Calculated properties

We ran PBEsol on Mg4Si3GeN8 [P1] (+2.4% uniaxial strain along [010], other dimensions held) and found that its min. optical phonon freq. at Γ (imag. as negative) is 185.6 1/cm, its average electronic part of the relative permittivity is 4.610 and its long-wavelength refractive index n∞ averaged over polarisation directions is 2.147. We ran PBEsol on PdSnTe2 [No. 166] and found that its min. optical phonon freq. at Γ (imag. as negative) is 86.34 1/cm, its phonon-limited basal-plane resistivity at 300 K is 15.85 uOhm cm, its phonon contribution to the c-axis resistivity at 300 K is 13.51 uOhm cm, its electron-phonon mass enhancement parameter λ is 0.579 and its mean free path of electrons at 300 K is 7.040 nm. When BaPtGa [No. 187] is calculated with PBEsol, the min. optical phonon freq. at Γ (imag. as negative) is 63.85 1/cm, the phonon-limited basal-plane resistivity at 300 K is 32.78 uOhm cm, the phonon contribution to the c-axis resistivity at 300 K is 57.24 uOhm cm, the electron-phonon mass enhancement parameter λ is 0.595 and the mean free path of electrons at 300 K is 4.417 nm. We ran HSE12s on Na2TlPSe4 [I-42m] (at 4 GPa) and found that its min. optical phonon freq. at Γ (imag. as negative) is 15.62 1/cm. We ran optPBE-vdW on cubic CaSiO3 perovskite [No. 221] (+1.5% biaxial strain parallel to (110)) and found that its min. optical phonon freq. at Γ (imag. as negative) is 192.4 1/cm. When Zr5Co [P4/mmm] is calculated with r2SCAN, the min. optical phonon freq. at Γ (imag. as negative) is 57.23 1/cm. When HfPtTi2S8 [No. 156] is calculated with rVV10, the min. optical phonon freq. at Γ (imag. as negative) is 20.89 1/cm. When Ga3P2As [No. 119] (-1% biaxial strain parallel to (001)) is calculated with PBEsol, the min. optical phonon freq. at Γ (imag. as negative) is 78.17 1/cm. When In2Ga3NAs4 [No. 160] is calculated with r2SCAN, the min. optical phonon freq. at Γ (imag. as negative) is 36.89 1/cm. When tetragonal scheelite LuNbO4 is calculated with r2SCAN, the min. optical phonon freq. at Γ (imag. as negative) is 106.0 1/cm, the average electronic part of the relative permittivity is 4.590, the long-wavelength refractive index n∞ averaged over polarisation directions is 2.142 and the ne − no is -0.078. We ran PBEsol on YBiSbInO6 [No. 146] (under 2 GPa) and found that its min. optical phonon freq. at Γ (imag. as negative) is 88.21 1/cm, its average electronic part of the relative permittivity is 5.638, its long-wavelength refractive index n∞ averaged over polarisation directions is 2.375 and its ne − no is -0.098. When rock-salt InN [Fm-3m] (+3% uniaxial strain along [110]) is calculated with r2SCAN, the min. optical phonon freq. at Γ (imag. as negative) is 224.1 1/cm.